Simulation summary

| formula | symmetry | system | functional | specific surface energy [J/m^2] |
|---|---|---|---|---|
| CrO3 (chromium oxide) | Pnma | (100)-oriented surface, no spin | r2SCAN+rVV10 | 0.18 |
| MgRh2Se4 (magnesium rhodium selenide) | Fd-3m | (110)-oriented surface | r2SCAN+rVV10 | 1.12 |
| PtAg intermetallic | P-6m2 | (10-11)-oriented surface | r²SCAN | 1.44 |
| PdPtHg2 intermetallic | I4/mmm | (213)-oriented surface | r²SCAN | 0.98 |
| (21-31) C3 Cs1 N3 Ru1 surface | R3m | - | r2SCAN+rVV10 | 0.73 |
| Ta2NiAl3 | R-3m | (11-20) surface, no spin | r²SCAN | 2.44 |
| CrPd intermetallic | Cmcm | (010)-oriented surface | r²SCAN | 1.57 |
| (11-20) S1 Si2 Zn1 surface | R3m | - | r2SCAN+rVV10 | 1.18 |